Calculated properties

r²SCAN+rVV10 predicts that interstitial H near the interface of h-BN on monolayer WSe2 (3.3 Å into the h-BN from interface 2, bonded to 1 N at charge +1, bonded to 2 B at charge -1) (remark: one site in one model; includes a wider rearrangement of the stack; not converged with the cell's size; the same calculation in HSE06 missed its lab check) has an effective correlation energy U_eff at charge state 0 of -1.36 eV.
r2SCAN predicts that Cl on O's site next to Si on Zr's site in monoclinic ZrO2 (P21/c) (charge -1, on the O site with 3 Zr at 2.05 to 2.16 Å, atom: Zr with 6 O at 2.09 to 2.33 Å and 1 Cl at 2.76 Å, 2.8 Å from the defect) has a ground-state Bader charge of Zr of 2.54 e and a Zr Bader charge variation ΔQ with respect to the perfect lattice of -0.12 e.